HSE06 predicts that Sr3Fe2SnSe9 (P-3m1) has a density of states within about 0.4 eV of the Fermi level of 0.407 states/eV per atom, a spin polarisation near the Fermi level of 23.25 % and a largest spin moment on one atom of 3.393 μB.

PBEsol predicts that Sc3CrHf3N8 (R-3m) has a density of states within about 0.4 eV of the Fermi level of 0.278 states/eV per atom, a spin polarisation near the Fermi level of 64.67 % and a largest spin moment on one atom of 2.022 μB.

HSE06 predicts that Zn2Au2Ba3P4 (P-3m1) has a density of states within about 0.4 eV of the Fermi level of 0.092 states/eV per atom.

HSE12s predicts that MnB4 (Immm) (spins parallel) has a density of states within about 0.4 eV of the Fermi level of 0.052 states/eV per atom, a spin polarisation near the Fermi level of -12.01 % and a largest spin moment on one atom of 0.875 μB.

PBEsol predicts that Be3Mn4S6Se (R3m) has a density of states within about 0.4 eV of the Fermi level of 0.432 states/eV per atom, a spin polarisation near the Fermi level of -27.38 % and a largest spin moment on one atom of 4.197 μB.

HISS predicts that Sn2CuNi8Co (P3m1) (remark: doubtful: the cell isn't fully relaxed) has a density of states within about 0.4 eV of the Fermi level of 0.241 states/eV per atom, a spin polarisation near the Fermi level of 20.99 % and a largest spin moment on one atom of 2.423 μB.

r2SCAN predicts that Mn3C (Pnma) has a density of states within about 0.4 eV of the Fermi level of 1.092 states/eV per atom.

vdW-DF-cx predicts that InNbBr5 (Imma) has a density of states within about 0.4 eV of the Fermi level of 0.811 states/eV per atom.

PBEsol gives TiZnCu2Te4 (Aem2) a density of states within about 0.4 eV of the Fermi level of 0.543 states/eV per atom, a spin polarisation near the Fermi level of 17.52 % and a largest spin moment on one atom of 0.176 μB.

r2SCAN gives Al5Ni2PtCo2 (P4mm) (P4mm order with 27% unlike pairs) a density of states within about 0.4 eV of the Fermi level of 0.460 states/eV per atom and an energy relative to the P4mm order with 9% unlike pairs of 2.882 meV/atom.

HSE06 predicts that Co2Ru4Ni6Cu3 (C2/m) (-1.5% uniaxial strain along [010]) (remark: doubtful: the cells may be in different spin or electronic states, so their differences needn't come from the stated change) has a density of states within about 0.4 eV of the Fermi level of 0.404 states/eV per atom, a spin polarisation near the Fermi level of 0.55 %, a largest spin moment on one atom of 2.238 μB, an energy relative to the unstrained cell of -0.858 meV/atom and a uniaxial stress, positive in tension of -5.406 GPa.

LDA gives Ti2MgO4 (Cmcm) (-1.5% biaxial strain in the (001) plane) a density of states within about 0.4 eV of the Fermi level of 0.396 states/eV per atom.

SCAN predicts that HfW2VO8 (C222) (remark: doubtful: a missing or small moment may come from starting with too little spin, or none) has a density of states within about 0.4 eV of the Fermi level of 0.262 states/eV per atom.

r2SCAN predicts that Cu2AgO4 (P-1) (P-1 order with 67% unlike pairs) has a density of states within about 0.4 eV of the Fermi level of 0.420 states/eV per atom.

MS0 predicts that NiWS4 (P2/c) has a density of states within about 0.4 eV of the Fermi level of 0.527 states/eV per atom.

MS0 predicts that 4Hb-TaSe2 (-1.6% uniaxial strain along [11-20]) has a density of states within about 0.4 eV of the Fermi level of 0.525 states/eV per atom.

WC predicts that CsCl-type BiTh has a density of states within about 0.4 eV of the Fermi level of 0.977 states/eV per atom.

HISS predicts that Sn2Co4CuMn (P4/mmm) (+1.5% biaxial strain in the (001) plane) (remark: doubtful: it relaxed to a cell whose proportions differ from the given one's by over 8%) has a density of states within about 0.4 eV of the Fermi level of 0.256 states/eV per atom, a spin polarisation near the Fermi level of -21.50 %, a largest spin moment on one atom of 4.216 μB, an energy relative to the unstrained cell of 2.550 meV/atom and a mean in-plane stress, positive in tension of 1.693 GPa.

LDA gives WReS2Te2 (Cm) (at 6 GPa) a density of states within about 0.4 eV of the Fermi level of 0.210 states/eV per atom.

r2SCAN gives Ni4PdCoPt2Si4 (Amm2) (-1% biaxial strain in the (001) plane) a density of states within about 0.4 eV of the Fermi level of 0.316 states/eV per atom, an energy relative to the unstrained cell of 2.507 meV/atom and a mean in-plane stress, positive in tension of -3.370 GPa.

PBEsol predicts that W4MoNbCN5 (Pm) has a density of states within about 0.4 eV of the Fermi level of 0.425 states/eV per atom.

HISS+SOC gives In8Rh4Co2SrBa (P2/m) (remark: doubtful: the run may have ended in a false, metastable or unconverged electronic or spin state) a density of states within about 0.4 eV of the Fermi level of 0.384 states/eV per atom.

BEEF-vdW gives RuCoNi2Si8 (R-3m) (at 6 GPa) a density of states within about 0.4 eV of the Fermi level of 0.269 states/eV per atom.

r²SCAN+rVV10 gives IrSb3Se3S5 (Cm) a density of states within about 0.4 eV of the Fermi level of 0.392 states/eV per atom.